Computed values

- Cu2GaAlO4 (space group P-3m1): PBEsol formation energy -1.7 eV/atom
- YLuO3 (space group R-3c): SevenNet-l3i5 (machine-learned potential) formation energy -3.5 eV/atom
- MgB2CGe (space group Pmn2_1): PBEsol formation energy 0.4 eV/atom
- LaRh2InSb (space group I4mm): LAK (remark: doubtful: it includes the strain energy of another functional's geometry) formation energy -0.7 eV/atom
- InGaBAs3 (space group P3m1): PBEsol formation energy 0.1 eV/atom
- Fe3GaB (space group Pm-3m), spins ferromagnetic: PW91 formation energy 0.0 eV/atom
- HfSiCSn (space group P3m1): PBEsol (remark: doubtful: it includes the strain energy of another functional's geometry) formation energy 0.5 eV/atom
- TiScO3 (space group R3c): PBEsol formation energy -3.3 eV/atom